PBEsol gives Nb$_{3}$TaAsP$_{3}$ (Cm) (biaxially strained by -4.5% in the (001) plane, cell otherwise fixed) a density of states within about 0.2 eV of the Fermi level of 0.128 states/eV per atom, an energy relative to the unstrained cell of 101.4 meV/atom and a mean in-plane stress, positive in tension of -24.70 GPa.
r²SCAN predicts that Co$_{2}$MoCrTi$_{4}$ (P4/mmm) has a density of states within about 0.2 eV of the Fermi level of 0.753 states/eV per atom, a spin polarisation near the Fermi level of -20.92 %, a shear modulus (Hill average) of 72.17 GPa, a Young's modulus (Hill average) of 185.0 GPa, an elastic constant C11 of 232.7 GPa and an elastic constant C12 of 106.9 GPa.
r2SCAN+rVV10 gives CdNi$_{5}$P (P4/mmm) (keeping the Ni$_{5}$InP lattice) a density of states within about 0.2 eV of the Fermi level of 0.869 states/eV per atom.
OFR2 gives Ni$_{3}$Ta$_{2}$ (P4/nmm) (ε$_{biax}$ = +1% in the (001) plane) a density of states within about 0.2 eV of the Fermi level of 0.484 states/eV per atom.
LAK predicts that PdCoSe$_{3}$ (R3c) has a density of states within about 0.2 eV of the Fermi level of 0.567 states/eV per atom.
TPSS predicts that B2 PbTe has a density of states within about 0.2 eV of the Fermi level of 0.615 states/eV per atom and a mean Fermi velocity of 6.188 10⁵ m/s.
r²SCAN predicts that ScYCTe (P6$_{3}$mc) (keeping the YScCSe lattice) has a density of states within about 0.2 eV of the Fermi level of 0.130 states/eV per atom, a shear modulus (Hill average) of 80.83 GPa, a Young's modulus (Hill average) of 204.9 GPa, an elastic constant C11 of 223.1 GPa, an elastic constant C12 of 92.49 GPa and an elastic constant C13 of 110.5 GPa.
WC gives Sc$_{3}$O (P6$_{3}$22) (biaxially strained by +1.5% in the (0001) plane, cell otherwise fixed) a density of states within about 0.2 eV of the Fermi level of 1.443 states/eV per atom.
MN15-L gives Sn$_{4}$PdRhBa$_{2}$ (Amm2) (ε$_{biax}$ = +3% in the (100) plane) (remark: doubtful: the k-mesh, or the interpolation on it, may be too coarse) a density of states within about 0.2 eV of the Fermi level of 0.475 states/eV per atom.
r²SCAN predicts that Nb5Ir4Pd (P4/mmm) has a density of states within about 0.2 eV of the Fermi level of 0.778 states/eV per atom.
r²SCAN predicts that Al$_{2}$Cu$_{2}$AgRh$_{3}$ (Pmmm) has a density of states within about 0.2 eV of the Fermi level of 0.376 states/eV per atom, a shear modulus (Hill average) of 77.96 GPa, a Young's modulus (Hill average) of 205.4 GPa, a Poisson's ratio (Hill average) of 0.317, a longitudinal speed of sound in a polycrystal of 5.603 km/s and a transverse speed of sound in a polycrystal of 2.899 km/s.
r2SCAN+rVV10 predicts that HfCuGe (P63/mmc) has a density of states within about 0.2 eV of the Fermi level of 0.316 states/eV per atom.
OFR2 gives ZnCo$_{4}$Si$_{3}$ (R3) (ε$_{biax}$ = -2.4% in the (0001) plane) a density of states within about 0.2 eV of the Fermi level of 0.337 states/eV per atom, a spin polarisation near the Fermi level of -15.87 % and a largest spin moment on one atom of 0.571 μB.
PBEsol gives AuCu$_{2}$Fe (R$\bar{3}$m) (keeping the FePd$_{2}$Au lattice) a density of states within about 0.2 eV of the Fermi level of 0.659 states/eV per atom, a mean Fermi velocity of 4.423 10⁵ m/s, a spin polarisation near the Fermi level of -51.00 %, a largest spin moment on one atom of 2.837 μB and an orbital moment of the most magnetic element of 0.086 μB.
BEEF-vdW gives Cr$_{2}$B$_{3}$ (Cmcm) (+1% uniaxial strain parallel to [010]) a density of states within about 0.2 eV of the Fermi level of 0.657 states/eV per atom, an energy relative to the unstrained cell of 1.133 meV/atom and a uniaxial stress, positive in tension of 5.121 GPa.
HSE06 predicts that Al$_{5}$RhNi$_{4}$ (P4/mmm) has a density of states within about 0.2 eV of the Fermi level of 0.240 states/eV per atom.
PBEsol predicts that Rh7Ge (Pmm2) has a density of states within about 0.2 eV of the Fermi level of 1.260 states/eV per atom.
r²SCAN predicts that Nb$_{5}$ZrC$_{4}$ (P3m1) has a density of states within about 0.2 eV of the Fermi level of 0.560 states/eV per atom.
mBEEF predicts that Ga$_{2}$PdHf$_{6}$ (P$\bar{6}$2m) has a density of states within about 0.2 eV of the Fermi level of 0.896 states/eV per atom.
PBEsol predicts that GaZnAgIr (F$\bar{4}$3m) (keeping the IrRhZnGa lattice) has a density of states within about 0.2 eV of the Fermi level of 0.359 states/eV per atom, a mean Fermi velocity of 8.519 10⁵ m/s, a shear modulus (Hill average) of 46.83 GPa, a Young's modulus (Hill average) of 132.3 GPa, an elastic constant C11 of 264.8 GPa and an elastic constant C12 of 246.6 GPa.
r²SCAN gives Mn$_{2}$V$_{6}$Zr (C2/m) a density of states within about 0.2 eV of the Fermi level of 1.017 states/eV per atom, a shear modulus (Hill average) of 45.77 GPa, a Young's modulus (Hill average) of 127.1 GPa, a Poisson's ratio (Hill average) of 0.389, a longitudinal speed of sound in a polycrystal of 6.024 km/s and a transverse speed of sound in a polycrystal of 2.569 km/s.
PBEsol gives Mn2Co3Sn (Cmmm) a density of states within about 0.2 eV of the Fermi level of 0.479 states/eV per atom, a spin polarisation near the Fermi level of 92.44 % and a largest spin moment on one atom of 2.971 μB.
LDA gives IrRu$_{7}$ (P4/mmm) a density of states within about 0.2 eV of the Fermi level of 1.868 states/eV per atom, a spin polarisation near the Fermi level of -1.77 % and a largest spin moment on one atom of 0.401 μB.
SOGGA gives GaIn$_{2}$Mg$_{3}$Ca$_{3}$ (P$\bar{6}$2m) (remark: doubtful) a density of states within about 0.2 eV of the Fermi level of 0.515 states/eV per atom.